DFT results

ordered Sn$_{0.5}$Ge$_{0.5}$Te$_2$, sheet | DFT (LDA) | work function: 5.34 eV
Pd, (001) film, about 10 Å thick, with Pt for the outermost Pd | DFT-PBEsol | work function: 5.78 eV
1T-TiSe$_2$, sheet, 4-layer stack | PBE+D3(BJ) | work function: 5.34 eV
Mg-Pb compound MgPb (Pmma), (100) facet, thickness t = 8.0 Å | DFT-PBEsol | work function: 3.78 eV
α′-CoFe, (110) facet, thickness t = 9.9 Å | DFT-PBE | work function: 4.57 eV
WC-type NbN, (11$\bar{2}$0) facet, thickness t = 13.2 Å | DFT-PBEsol | work function: 4.14 eV [expt.: NbN (phase not stated): work function 3.92 eV]
HfMoN$_2$ (hafnium molybdenum nitride) (P$\bar{6}$m2), (11$\bar{2}$0) facet, thickness t = 8.9 Å | DFT-PBEsol | work function: 3.97 eV
Pt-Ni-Cd compound Pt$_2$NiCd (C2/m), (010) facet, thickness t = 5.5 Å | DFT-r2SCAN | work function: 4.66 eV
SnGe$_2$ (tin germanide) (P$\bar{3}$m1), (10$\bar{1}$1) facet, H-capped slab of thickness 3.5 Å | DFT-PBE | work function: 4.49 eV
BGaAlP$_3$ (Imm2), (010) facet, thickness t = 5.4 Å | DFT-r2SCAN | work function: 5.46 eV
SnBiSbS$_4$, bromine substituting for sulfur (next to 3 Sb and 3 Sn) in a sheet, 1 in every 16 substituted | DFT-PBEsol | work function: 4.86 eV
RuNiSi4 (P4/mmm), (101) surface, 12.7 Å film | PW91 | work function: 5.02 eV